First-principles data

m-HfO₂, oxygen vacancy defect (Vac_O), in its lowest form at each charge by HSE06 (remark: not checked against measurements) → variation in defect formation energy with Fermi level at the top of the valence band, charge state +2, isotropic volume change of -1.5% -2 meV, variation in defect formation energy with Fermi level at the top of the valence band, charge state +2, isotropic volume change of +1.5% -26 meV, formation energy at -2% (001) biaxial strain relative to the unstrained crystal, charge state +2, Fermi level at the valence band maximum -178 meV, formation energy at +2% (001) biaxial strain relative to the unstrained crystal, charge state +2, Fermi level at the valence band maximum -1 meV, ΔE_f (q = +2, E_F = E_VBM) at -1% strain under uniaxial stress along [100] -47 meV, ΔE_f (q = +2, E_F = E_VBM) at +1% strain under uniaxial stress along [100] 39 meV
GaN, antimony-for-gallium substitution (Sb_Ga), in its lowest form at each charge by HSE06 (remark: not checked against measurements) → variation in defect formation energy with Fermi level at the top of the valence band, charge state +2, isotropic volume change of -1.5% 138 meV, variation in defect formation energy with Fermi level at the top of the valence band, charge state +2, isotropic volume change of +1.5% -133 meV, formation energy at -2% (001) biaxial strain relative to the unstrained crystal, charge state +2, Fermi level at the valence band maximum 432 meV, formation energy at +2% (001) biaxial strain relative to the unstrained crystal, charge state +2, Fermi level at the valence band maximum -128 meV, ΔE_f (q = +2, E_F = E_VBM) at -1% strain under uniaxial stress along [100] 145 meV, ΔE_f (q = +2, E_F = E_VBM) at +1% strain under uniaxial stress along [100] 2 meV
TiN, copper-for-titanium substitution (Cu_Ti) by PBEsol (remark: not checked against measurements) → ΔE_f at a hydrostatic volume change ΔV/V_0 = -1.5% 10 meV, ΔE_f at a hydrostatic volume change ΔV/V_0 = +1.5% -14 meV, formation energy relative to the unstrained crystal at -2% biaxial strain in the (001) plane -19 meV, formation energy relative to the unstrained crystal at +2% biaxial strain in the (001) plane -75 meV, strain-induced shift in formation energy, uniaxial stress along [100], ε = -1% -1 meV, strain-induced shift in formation energy, uniaxial stress along [100], ε = +1% -14 meV
AlN, boron-germanium pair (B_Al–Ge_Al), in its lowest form at each charge by HSE06 (remark: not checked against measurements) → variation in defect formation energy with Fermi level at the top of the valence band, charge state -1, isotropic volume change of -1.5% 59 meV, variation in defect formation energy with Fermi level at the top of the valence band, charge state -1, isotropic volume change of +1.5% -69 meV, formation energy at -2% (001) biaxial strain relative to the unstrained crystal, charge state -1, Fermi level at the valence band maximum 141 meV, formation energy at +2% (001) biaxial strain relative to the unstrained crystal, charge state -1, Fermi level at the valence band maximum -342 meV, E_form(ε = -1%) − E_form(ε = 0), uniaxial σ ∥ [100], q = -1, E_F = E_V, lowest-energy orientation -80 meV, E_form(ε = +1%) − E_form(ε = 0), uniaxial σ ∥ [100], q = -1, E_F = E_V, lowest-energy orientation -116 meV
HfZrO₄ [Pc], tantalum-for-hafnium substitution (Ta_Hf), an ordered alloy, in its lowest form at each charge by HSE06 (remark: the supercell may bias an open shell's anisotropy; not checked against measurements) → variation in defect formation energy with Fermi level at the top of the valence band, charge state -1, isotropic volume change of -1.5% 25 meV, variation in defect formation energy with Fermi level at the top of the valence band, charge state -1, isotropic volume change of +1.5% -14 meV, formation energy at -2% (001) biaxial strain relative to the unstrained crystal, charge state -1, Fermi level at the valence band maximum 0 meV, formation energy at +2% (001) biaxial strain relative to the unstrained crystal, charge state -1, Fermi level at the valence band maximum 6 meV, ΔE_f (q = -1, E_F = E_VBM) at -1% strain under uniaxial stress along [100] -34 meV, ΔE_f (q = -1, E_F = E_VBM) at +1% strain under uniaxial stress along [100] 30 meV
β-Ga2O3 [C2/m], Hg on Ga's site, in its lowest form at each charge by HSE06 (remark: not checked against measurements) → variation in defect formation energy with Fermi level at the top of the valence band, charge state -1, isotropic volume change of -1.5% 236 meV, variation in defect formation energy with Fermi level at the top of the valence band, charge state -1, isotropic volume change of +1.5% -234 meV, formation energy at -2% (001) biaxial strain relative to the unstrained crystal, charge state -1, Fermi level at the valence band maximum 485 meV, formation energy at +2% (001) biaxial strain relative to the unstrained crystal, charge state -1, Fermi level at the valence band maximum -614 meV, ΔE_f (q = -1, E_F = E_VBM) at -1% strain under uniaxial stress along [100] 50 meV, ΔE_f (q = -1, E_F = E_VBM) at +1% strain under uniaxial stress along [100] -53 meV
c-In₂O₃, beryllium-for-indium substitution (Be_In), in its lowest form at each charge by HSE06 (remark: not checked against measurements) → variation in defect formation energy with Fermi level at the top of the valence band, charge state -1, isotropic volume change of -1.5% -100 meV, variation in defect formation energy with Fermi level at the top of the valence band, charge state -1, isotropic volume change of +1.5% 85 meV, change in defect formation energy at -2% biaxial strain in the (001) plane, most favorable orientation, charge state -1, Fermi level at the VBM -256 meV, change in defect formation energy at +2% biaxial strain in the (001) plane, most favorable orientation, charge state -1, Fermi level at the VBM 18 meV, E_form(ε = -1%) − E_form(ε = 0), uniaxial σ ∥ [110], q = -1, E_F = E_V, lowest-energy orientation -98 meV, E_form(ε = +1%) − E_form(ε = 0), uniaxial σ ∥ [110], q = -1, E_F = E_V, lowest-energy orientation -34 meV
monoclinic ZrO₂ [P2₁/c], silicon-hydrogen pair (Si_Zr–Hᵢ), in its lowest form at each charge by HSE06 (remark: not checked against measurements) → variation in defect formation energy with Fermi level at the top of the valence band, charge state -1, isotropic volume change of -1.5% 166 meV, variation in defect formation energy with Fermi level at the top of the valence band, charge state -1, isotropic volume change of +1.5% -143 meV, formation energy at -2% (001) biaxial strain relative to the unstrained crystal, charge state -1, Fermi level at the valence band maximum 212 meV, formation energy at +2% (001) biaxial strain relative to the unstrained crystal, charge state -1, Fermi level at the valence band maximum -249 meV, ΔE_f (q = -1, E_F = E_VBM) at -1% strain under uniaxial stress along [100] 94 meV, ΔE_f (q = -1, E_F = E_VBM) at +1% strain under uniaxial stress along [100] -97 meV
β-Si₃N₄, oxygen-vacancy pair (O_N–Vac_N), in its lowest form at each charge by HSE06 (remark: the pair may not be bound; not checked against measurements) → variation in defect formation energy with Fermi level at the top of the valence band, charge state +2, isotropic volume change of -1.5% -61 meV, variation in defect formation energy with Fermi level at the top of the valence band, charge state +2, isotropic volume change of +1.5% 42 meV, formation energy at -2% (001) biaxial strain relative to the unstrained crystal, charge state +2, Fermi level at the valence band maximum 103 meV, formation energy at +2% (001) biaxial strain relative to the unstrained crystal, charge state +2, Fermi level at the valence band maximum -298 meV, E_form(ε = -1%) − E_form(ε = 0), uniaxial σ ∥ [100], q = +2, E_F = E_V, lowest-energy orientation -62 meV, E_form(ε = +1%) − E_form(ε = 0), uniaxial σ ∥ [100], q = +2, E_F = E_V, lowest-energy orientation -97 meV
C [Fd3̄m], aluminum-arsenic pair (Al_C–As_C), in its lowest form at each charge by HSE06 (remark: the pair may not be bound) → ΔE_f (q = 0) at a hydrostatic volume change ΔV/V_0 = -1.5% 888 meV, ΔE_f (q = 0) at a hydrostatic volume change ΔV/V_0 = +1.5% -871 meV, strain-induced change in formation energy of the defect in charge state 0, most favourable orientation, (001) biaxial strain of -2% 2084 meV, strain-induced change in formation energy of the defect in charge state 0, most favourable orientation, (001) biaxial strain of +2% -2043 meV, strain-induced shift in formation energy for the lowest-energy defect orientation, uniaxial stress along [110], -1% strain, q = 0 450 meV, strain-induced shift in formation energy for the lowest-energy defect orientation, uniaxial stress along [110], +1% strain, q = 0 -570 meV
InGaZnO₄ [P2/m], hafnium-oxygen pair (Hf_In–Oᵢ), with its cations ordered, in its lowest form at each charge by HSE06 (remark: the supercell may bias an open shell's anisotropy; not checked against measurements) → variation in defect formation energy with Fermi level at the top of the valence band, charge state +2, isotropic volume change of -1.5% 259 meV, variation in defect formation energy with Fermi level at the top of the valence band, charge state +2, isotropic volume change of +1.5% -253 meV, formation energy at -2% (001) biaxial strain relative to the unstrained crystal, charge state +2, Fermi level at the valence band maximum -290 meV, ΔE_f (q = +2, E_F = E_VBM) at -1% strain under uniaxial stress along [100] 5 meV, ΔE_f (q = +2, E_F = E_VBM) at +1% strain under uniaxial stress along [100] -6 meV
4H-SiC, fluorine-fluorine pair (Fᵢ–Fᵢ), in its lowest form at each charge by HSE06 (remark: not checked against measurements) → ΔE_f (q = 0) at a hydrostatic volume change ΔV/V_0 = -1.5% 372 meV, ΔE_f (q = 0) at a hydrostatic volume change ΔV/V_0 = +1.5% -360 meV, E_form(ε_biax = -2%) − E_form(ε_biax = 0), (001) plane, q = 0 1074 meV, E_form(ε_biax = +2%) − E_form(ε_biax = 0), (001) plane, q = 0 -1029 meV, strain-induced shift in formation energy for the lowest-energy defect orientation, uniaxial stress along [100], -1% strain, q = 0 84 meV, strain-induced shift in formation energy for the lowest-energy defect orientation, uniaxial stress along [100], +1% strain, q = 0 -274 meV
hcp Ti, zinc on a lattice site (Zn_Ti) by PBEsol (remark: this method missed its lab check) → ΔE_f at a hydrostatic volume change ΔV/V_0 = -1.5% -43 meV, ΔE_f at a hydrostatic volume change ΔV/V_0 = +1.5% 41 meV, formation energy relative to the unstrained crystal at -2% biaxial strain in the (001) plane -94 meV, formation energy relative to the unstrained crystal at +2% biaxial strain in the (001) plane 76 meV, strain-induced shift in formation energy, uniaxial stress along [100], ε = -1% -11 meV, strain-induced shift in formation energy, uniaxial stress along [100], ε = +1% 15 meV
MgO, niobium-for-magnesium substitution (Nb_Mg), in its lowest form at each charge by HSE06 (remark: the supercell may bias an open shell's anisotropy; not checked against measurements) → variation in defect formation energy with Fermi level at the top of the valence band, charge state +1, isotropic volume change of -1.5% 106 meV, variation in defect formation energy with Fermi level at the top of the valence band, charge state +1, isotropic volume change of +1.5% -100 meV, change in defect formation energy at -2% biaxial strain in the (001) plane, most favorable orientation, charge state +1, Fermi level at the VBM 221 meV, change in defect formation energy at +2% biaxial strain in the (001) plane, most favorable orientation, charge state +1, Fermi level at the VBM -156 meV, E_form(ε = -1%) − E_form(ε = 0), uniaxial σ ∥ [110], q = +1, E_F = E_V, lowest-energy orientation 68 meV, E_form(ε = +1%) − E_form(ε = 0), uniaxial σ ∥ [110], q = +1, E_F = E_V, lowest-energy orientation -5 meV
cubic Y2O3 [Ia-3], N on O's site next to a vacancy of Y, in its lowest form at each charge by HSE06 (remark: not checked against measurements) → variation in defect formation energy with Fermi level at the top of the valence band, charge state +2, isotropic volume change of -1.5% 43 meV, variation in defect formation energy with Fermi level at the top of the valence band, charge state +2, isotropic volume change of +1.5% -67 meV, change in defect formation energy at -2% biaxial strain in the (001) plane, most favorable orientation, charge state +2, Fermi level at the VBM 22 meV, change in defect formation energy at +2% biaxial strain in the (001) plane, most favorable orientation, charge state +2, Fermi level at the VBM -71 meV, E_form(ε = -1%) − E_form(ε = 0), uniaxial σ ∥ [110], q = +2, E_F = E_V, lowest-energy orientation -24 meV, E_form(ε = +1%) − E_form(ε = 0), uniaxial σ ∥ [110], q = +2, E_F = E_V, lowest-energy orientation -36 meV
InP, vacancy-vacancy pair (Vac_In–Vac_P), in its lowest form at each charge by HSE06 → variation in defect formation energy with Fermi level at the top of the valence band, charge state +1, isotropic volume change of -1.5% 25 meV, variation in defect formation energy with Fermi level at the top of the valence band, charge state +1, isotropic volume change of +1.5% -52 meV, change in defect formation energy at -2% biaxial strain in the (001) plane, most favorable orientation, charge state +1, Fermi level at the VBM 4 meV, change in defect formation energy at +2% biaxial strain in the (001) plane, most favorable orientation, charge state +1, Fermi level at the VBM -23 meV, E_form(ε = -1%) − E_form(ε = 0), uniaxial σ ∥ [110], q = +1, E_F = E_V, lowest-energy orientation 41 meV, E_form(ε = +1%) − E_form(ε = 0), uniaxial σ ∥ [110], q = +1, E_F = E_V, lowest-energy orientation -14 meV
zinc-blende SiGe [F-43m], Ga on Si's site next to Sb on Si's site, an ordered alloy, in its lowest form at each charge by HSE06 (remark: not checked against measurements) → ΔE_f (q = 0) at a hydrostatic volume change ΔV/V_0 = -1.5% 134 meV, ΔE_f (q = 0) at a hydrostatic volume change ΔV/V_0 = +1.5% -130 meV, strain-induced change in formation energy of the defect in charge state 0, most favourable orientation, (001) biaxial strain of -2% 221 meV, strain-induced change in formation energy of the defect in charge state 0, most favourable orientation, (001) biaxial strain of +2% -230 meV, strain-induced shift in formation energy for the lowest-energy defect orientation, uniaxial stress along [110], -1% strain, q = 0 52 meV, strain-induced shift in formation energy for the lowest-energy defect orientation, uniaxial stress along [110], +1% strain, q = 0 -56 meV
hexagonal La₂O₃ [P3̄m1], carbon-for-lanthanum substitution (C_La), in its lowest form at each charge by HSE06 (remark: not checked against measurements) → variation in defect formation energy with Fermi level at the top of the valence band, charge state +1, isotropic volume change of -1.5% 45 meV, variation in defect formation energy with Fermi level at the top of the valence band, charge state +1, isotropic volume change of +1.5% -74 meV, formation energy at -2% (001) biaxial strain relative to the unstrained crystal, charge state +1, Fermi level at the valence band maximum -381 meV, formation energy at +2% (001) biaxial strain relative to the unstrained crystal, charge state +1, Fermi level at the valence band maximum 204 meV, E_form(ε = -1%) − E_form(ε = 0), uniaxial σ ∥ [100], q = +1, E_F = E_V, lowest-energy orientation -12 meV, E_form(ε = +1%) − E_form(ε = 0), uniaxial σ ∥ [100], q = +1, E_F = E_V, lowest-energy orientation 14 meV
Ru, vanadium on a lattice site by PBEsol (remark: this method missed its lab check) → ΔE_f at a hydrostatic volume change ΔV/V_0 = -1.5% -17 meV, ΔE_f at a hydrostatic volume change ΔV/V_0 = +1.5% 13 meV, formation energy relative to the unstrained crystal at -2% biaxial strain in the (001) plane -55 meV, formation energy relative to the unstrained crystal at +2% biaxial strain in the (001) plane 24 meV, strain-induced shift in formation energy, uniaxial stress along [100], ε = -1% -10 meV, strain-induced shift in formation energy, uniaxial stress along [100], ε = +1% 6 meV
B2 NiAl [Pm-3m], Rh on Ni's site by PBEsol (remark: not checked against measurements) → ΔE_f at a hydrostatic volume change ΔV/V_0 = -1.5% 60 meV, ΔE_f at a hydrostatic volume change ΔV/V_0 = +1.5% -55 meV, formation energy relative to the unstrained crystal at -2% biaxial strain in the (001) plane 68 meV, formation energy relative to the unstrained crystal at +2% biaxial strain in the (001) plane -39 meV, strain-induced shift in formation energy, uniaxial stress along [100], ε = -1% 10 meV, strain-induced shift in formation energy, uniaxial stress along [100], ε = +1% -6 meV
C54 TiSi₂, nitrogen-for-silicon substitution (N_Si) by PBEsol (remark: not checked against measurements) → ΔE_f at a hydrostatic volume change ΔV/V_0 = -1.5% -90 meV, ΔE_f at a hydrostatic volume change ΔV/V_0 = +1.5% 80 meV, formation energy relative to the unstrained crystal at -2% biaxial strain in the (001) plane -184 meV, formation energy relative to the unstrained crystal at +2% biaxial strain in the (001) plane 78 meV, strain-induced shift in formation energy, uniaxial stress along [100], ε = -1% -26 meV, strain-induced shift in formation energy, uniaxial stress along [100], ε = +1% 12 meV
Ge, gallium on a lattice site (Ga_Ge), in its lowest form at each charge by HSE06 → variation in defect formation energy with Fermi level at the top of the valence band, charge state -1, isotropic volume change of -1.5% 8 meV, variation in defect formation energy with Fermi level at the top of the valence band, charge state -1, isotropic volume change of +1.5% -9 meV, formation energy at -2% (001) biaxial strain relative to the unstrained crystal, charge state -1, Fermi level at the valence band maximum -90 meV, formation energy at +2% (001) biaxial strain relative to the unstrained crystal, charge state -1, Fermi level at the valence band maximum -195 meV, ΔE_f (q = -1, E_F = E_VBM) at -1% strain under uniaxial stress along [110] -65 meV, ΔE_f (q = -1, E_F = E_VBM) at +1% strain under uniaxial stress along [110] -47 meV
wurtzite BeO, boron-for-beryllium substitution (B_Be), in its lowest form at each charge by HSE06 (remark: not checked against measurements) → variation in defect formation energy with Fermi level at the top of the valence band, charge state -3, isotropic volume change of -1.5% 418 meV, variation in defect formation energy with Fermi level at the top of the valence band, charge state -3, isotropic volume change of +1.5% -429 meV, formation energy at -2% (001) biaxial strain relative to the unstrained crystal, charge state -3, Fermi level at the valence band maximum 776 meV, formation energy at +2% (001) biaxial strain relative to the unstrained crystal, charge state -3, Fermi level at the valence band maximum -1242 meV, E_form(ε = -1%) − E_form(ε = 0), uniaxial σ ∥ [100], q = -3, E_F = E_V, lowest-energy orientation 37 meV, E_form(ε = +1%) − E_form(ε = 0), uniaxial σ ∥ [100], q = -3, E_F = E_V, lowest-energy orientation -320 meV
zinc-blende BN, nickel-for-boron substitution (Ni_B), in its lowest form at each charge by HSE06 (remark: not checked against measurements) → ΔE_f (q = 0) at a hydrostatic volume change ΔV/V_0 = -1.5% 328 meV, ΔE_f (q = 0) at a hydrostatic volume change ΔV/V_0 = +1.5% -319 meV, strain-induced change in formation energy of the defect in charge state 0, most favourable orientation, (001) biaxial strain of -2% 675 meV, strain-induced change in formation energy of the defect in charge state 0, most favourable orientation, (001) biaxial strain of +2% -666 meV, strain-induced shift in formation energy for the lowest-energy defect orientation, uniaxial stress along [110], -1% strain, q = 0 169 meV, strain-induced shift in formation energy for the lowest-energy defect orientation, uniaxial stress along [110], +1% strain, q = 0 -170 meV